Calculated properties

Formula	Space group	System	Functional	Remark	Result	measured
cubic CrBiO3	#221	-	DFT (r2SCAN)	not the ground state	total magnetic moment per atom 0.6 μB per atom	CrBiO3 (C2/c): saturation moment per atom = 0.01 μB (in a saturating field, approximate weak net moment of antiferromagnet, below 120 K)
monoclinic Sr2LaNbO6	#12	-	sX-LDA	-	theoretical minimum direct band gap 4.735 eV	-
ludlamite (H8Fe3P2O12)	-	-	TPSSh	-	total magnetic moment per atom 0.5 μB per atom	-
orthorhombic NbMo3	#71	-	r2SCAN+SOC	doubtful: it includes the strain energy of another functional's geometry	E_form -0.1 eV atom⁻¹	-
monoclinic C5FeS5	#15	-	hybrid DFT (HSE06)	-	theoretical band gap 2.8 eV	-
fcc iron	-	uniaxially strained by -1% along [110]	DFT (LDA)	-	total magnetic moment per atom 2.4 μB per atom	Fe (fcc, Fm-3m): saturation moment per atom = 2.5 μB (film, metastable fcc, epitaxial, high-spin, lattice constant 3.65 A)
ZrSnSe2S2	P-4	at 3 GPa	DFT (LDA)	-	electron band mass 0.61 m0	-
monoclinic Ag2LaSbTe3S	#6	using the Na2LaSbTe3S cell parameters	AM05	doubtful	harmonic average of the effective mass of holes over crystal directions 0.330 m0	-